## N dangling bond (two Si back-bonds) carrying added F in the interface region of Si3N4 on polar Al0.25Ga0.75N, Si3N4/Al0.25Ga0.75N interface #2 (N-polar, (000-1)), 1.8 Å on the amorphous Si3N4 side
HISS results
remark: one site in one model; the site was built around H, so may be tight; a lower structure may be missing; the passivant doesn't stay bonded at the defect; the defect moves or rebonds away from this site; not checked against measurements
E_pass (vs. F2 molecules, EF at Al0.25Ga0.75N midgap, exothermic if negative): -1.75 eV
defect passivation reaction energy from HF evolving 1/2 H2, exothermic negative, EF at midgap of Al0.25Ga0.75N: 1.29 eV

## Ge DB (O_3 back-bonds) with added F near the GeO2/Ge(111) interface, 5.9 Å deep in a-GeO2, measured from interface 2
r2SCAN meta-GGA results
remark: one site in one model; its depth differs with its charge; the site was built around H, so may be tight; a lower structure may be missing; not checked against measurements
passivation reaction energy referenced to molecular F2 (EF at Ge mid-gap, negative = exothermic): -4.46 eV
passivation energy with HF, releasing 1/2 H2 (negative if exothermic, Fermi level at Ge midgap): -1.64 eV

## a Si dangling bond (backed by three N) with added F near the interface of Si3N4 on GaN(1-100), 4.5 Å into the amorphous Si3N4 from interface 1
r2SCAN meta-GGA results
remark: one site in one model; the site was built around H, so may be tight; a lower structure may be missing; not checked against measurements
E_pass (vs. F2 molecules, EF at GaN midgap, exothermic if negative): -4.12 eV
defect passivation reaction energy from HF evolving 1/2 H2, exothermic negative, EF at midgap of GaN: -1.31 eV

## V_O + 2F defect close to the β-Ga2O3(-201)/amorphous SiO2 interface, 1.0 Å deep, β-Ga2O3 side of interface 1
r2SCAN meta-GGA results
remark: one site in one model; not checked against measurements
passivation reaction energy (negative if exothermic) exchanging atoms with F2 molecules (Fermi level at mid-gap of β-Ga2O3): -7.06 eV
passivation reaction energy (negative if exothermic) from 2 HF, releasing H2 (Fermi level at mid-gap of β-Ga2O3): -1.42 eV

## Se vacancy with added 2 F near the interface of amorphous Al2O3 on monolayer WSe2, at a depth of 1.6 Å in single-layer WSe2 from interface 1
HSE06+D3(BJ) results
remark: one site in one model; includes a wider rearrangement of the stack; not checked against measurements
passivation energy with atoms taken from or released to F2 molecules, EF at mid-gap of 1L WSe2 (negative exothermic): -7.67 eV
passivation reaction energy (negative if exothermic) from 2 HF, releasing H2 (Fermi level at mid-gap of monolayer WSe2): -1.86 eV

## C dangling bond (backed by three Si, a C adatom over a second-layer C) with added F near the interface of nitrided SiO2 on the polar faces of 4H-SiC, interface 1, 4H-SiC(0001) (Si face) against nitrided a-SiO2, site 0.4 Å into the SiO2
HISS results
remark: one site in one model; the site was built around H, so may be tight; a lower structure may be missing; not checked against measurements
passivation reaction energy referenced to F2 molecules, with the Fermi level at midgap of 4H-SiC (negative = exothermic): -3.25 eV
passivation energy using HF, liberating 1/2 H2, negative when exothermic, with EF at gap centre of 4H-SiC: -0.21 eV

## C on O's site with added F near the interface of amorphous HfO2 on amorphous InGaZnO4, 3.1 Å into the amorphous InGaZnO4 from interface 1
HISS results
remark: one site in one model; includes a wider rearrangement of the stack; an unsure charge correction; not checked against measurements
reaction energy for defect passivation using F2 molecules as source or sink of atoms, Fermi level at the middle of the amorphous InGaZnO4 band gap (exothermic negative): -2.28 eV
passivation reaction energy at the midgap Fermi level of amorphous InGaZnO4, HF consumed and 1/2 H2 formed (negative if exothermic): 0.76 eV